DFT results

Q: What does r2SCAN+D3(BJ)-ATM+SOC give for PdInAgCu (#99) (in the unit cell of PdAuAgCu)?
A: The density of states within about 0.2 eV of the Fermi level is 0.333 states/eV per atom.

Q: What does DFT-PBEsol give for SrZnAsH (P3m1)?
A: The energy of formation is -0.73 eV/atom.

Q: What does r2SCAN+SOC give for ScZrBi (#139)?
A: The density of states within about 0.2 eV of the Fermi level is 1.004 states/eV per atom.

When CdGeP2 (I-42d) is measured, the band gap is 1.72 eV (chalcopyrite, 298 K, direct).
Q: What does DD-RSH-CAM give for chalcopyrite cadmium germanium phosphide (#122)?
A: The computed smallest direct gap is 1.641 eV.

Task: estimate the DFT (LDA) result for Al₄BP₅ (#160).
Answer: volume 18.3 Å³/atom

Task: estimate the DFT-r2SCAN result for Ta3VCo2 (Fmm2).
Answer: density of states within about 0.4 eV of the Fermi level 0.947 states/eV per atom and highest zone-centre vibration of the computed cell 337.6 cm⁻¹

Q: What does HSEsol+SOC give for TiTaWAl (#44)?
A: The volume is 16.0 Å³/atom.

Q: What does MACE-MPA-0 (machine-learned potential) give for CdAl2S4 (P-42m)?
A: The lowest optical phonon at the zone centre (negative if imaginary) is 74.88 cm⁻¹.